{"formula": "monoclinic hafnia", "sg": "P21/c", "case": "iridium substituting for hafnium (Ir_Hf), net spin moment: 1 μB for charge -4, 0 μB for charge -5, metastable defect configuration for charge -5", "xc": "HISS", "remark": "one charge is never the lowest (negative U); an unsure charge correction; the host also self-traps holes; such values missed their lab check", "vertical emission energy for radiative capture of a hole by the defect in charge state -5 [eV]": 4.69}
{"formula": "β-silicon carbide", "case": "silicon vacancy (V_Si), spin state with total moment 1 μB for defect charge +1 and 0 μB for defect charge 0", "xc": "r²SCAN", "remark": "the same atoms are lower as another defect; may be a broken-symmetry spin state; the spin is unsure; one charge would lose its carrier to a band; depends on the cell's size; such energies were too low in their lab check", "photon energy of vertical emission on electron capture at charge +1, if radiative [eV]": 1.68}